According to MVS, MgHg2Te3 in Cmc21 has a directionally averaged hole effective mass (harmonic mean) of 0.380 mₑ.
At the DFT (LDA) level, Y3CuO6 in P-1 (remark: doubtful) shows a directionally averaged hole effective mass (harmonic mean) of 1.345 mₑ.
According to DFT (r2SCAN), NaTlZnS2 in C2/m has a directionally averaged hole effective mass (harmonic mean) of 0.484 mₑ.
At the MVS level, YSc2AlInN5 in Cm shows a directionally averaged hole effective mass (harmonic mean) of 0.554 mₑ.
According to TASK, Sr₂SbH in No. 129 has a directionally averaged hole effective mass (harmonic mean) of 0.600 mₑ.
At the DFT (r2SCAN) level, CsRbY₂Se₄ in No. 187 shows a directionally averaged hole effective mass (harmonic mean) of 0.615 mₑ.
According to DFT (r2SCAN), Lu₂Sc₂S₄Br₃Cl in No. 42 has a directionally averaged hole effective mass (harmonic mean) of 0.641 mₑ.
At the DFT (r2SCAN) level, Ga₄P₂AsSb in No. 115 shows a directionally averaged hole effective mass (harmonic mean) of 0.155 mₑ.
At the PBEsol+U level, AgIn₄AlSe₈ in No. 111 shows a directionally averaged hole effective mass (harmonic mean) of 0.990 mₑ.
At the DFT (r2SCAN) level, Na₃LiH₄S₄ in No. 1 (remark: doubtful) shows a directionally averaged hole effective mass (harmonic mean) of 1.500 mₑ.
At the r2SCAN+D3(BJ) level, GeSn₂S₃Se₃ in No. 146 (remark: doubtful) shows a directionally averaged hole effective mass (harmonic mean) of 0.593 mₑ.
At the DFT (LDA) level, LiTiRuP in F-43m shows a directionally averaged hole effective mass (harmonic mean) of 0.783 mₑ.
According to SCAN+rVV10, K₄SiGeP₄ in No. 23 has a directionally averaged hole effective mass (harmonic mean) of 1.032 mₑ.
According to DFT (LDA), NaRbTe in No. 216 (remark: doubtful) has a directionally averaged hole effective mass (harmonic mean) of 9.250 mₑ.
According to vdW-DF3-opt1, C₃BrN in No. 11 (remark: doubtful: it relaxed to a cell whose proportions differ from the given one's by over 8%) has a directionally averaged hole effective mass (harmonic mean) of 1.275 mₑ.
At the TASK level, LaAgCdAs2 in P3m1 shows a directionally averaged hole effective mass (harmonic mean) of 0.243 mₑ.
At the r2SCAN+SOC level, NaScRuH₆ in No. 216 shows a directionally averaged hole effective mass (harmonic mean) of 4.995 mₑ.
At the WC level, Sr₃Se₂Te in No. 164 shows a directionally averaged hole effective mass (harmonic mean) of 0.435 mₑ.
According to r2SCAN+D3(BJ)-ATM, MgSc₂HfO₆ in No. 146 (remark: doubtful) has a directionally averaged hole effective mass (harmonic mean) of 5.682 mₑ.
At the optB86b-vdW level, Rb₂ZnGeS₄ in No. 121 shows a directionally averaged hole effective mass (harmonic mean) of 0.785 mₑ.
According to DFT (r2SCAN), ScIn₂AlN₄ in No. 12 has a directionally averaged hole effective mass (harmonic mean) of 0.501 mₑ.
At the DFT (r2SCAN) level, BaCaPd2O6 in Amm2 (remark: doubtful) shows a directionally averaged hole effective mass (harmonic mean) of 2.935 mₑ.
According to DFT (PBEsol), SnZn₄S₅ in No. 44 has a directionally averaged hole effective mass (harmonic mean) of 1.556 mₑ.
At the DFT (r2SCAN) level, Ag₅InF₈ in No. 82 (remark: doubtful) shows a directionally averaged hole effective mass (harmonic mean) of 3.275 mₑ.
At the SCAN+rVV10 level, Cd4Zn2Se3STe2 in C2 shows a directionally averaged hole effective mass (harmonic mean) of 0.220 mₑ.
At the MS0 level, HgZn₅S₄Te₂ in No. 146 shows a directionally averaged hole effective mass (harmonic mean) of 0.317 mₑ.
According to mBEEF, YGaSe₂ in No. 6 has a directionally averaged hole effective mass (harmonic mean) of 0.117 mₑ.
At the DFT (PBEsol) level, CaTa₂O₆ (calcium metatantalate) in No. 12 (remark: doubtful) shows a directionally averaged hole effective mass (harmonic mean) of 1.351 mₑ.
At the AM05 level, MgTl₂SiTe₄ in No. 121 shows a directionally averaged hole effective mass (harmonic mean) of 0.430 mₑ, a Hill shear modulus of 10.93 GPa, a polycrystalline Young's modulus (Hill) of 28.15 GPa, a c11 of 32.03 GPa and a c12 of 15.24 GPa.
At the vdW-DF2 level, KTlH₂I₄ in No. 97 shows a directionally averaged hole effective mass (harmonic mean) of 1.009 mₑ.
According to OFR2, CdMn₂ZrO₆ in No. 146 (remark: doubtful) has a directionally averaged hole effective mass (harmonic mean) of 1.088 mₑ.
At the DFT (r2SCAN) level, Mg3AlGaS6 in R3m shows a directionally averaged hole effective mass (harmonic mean) of 0.877 mₑ.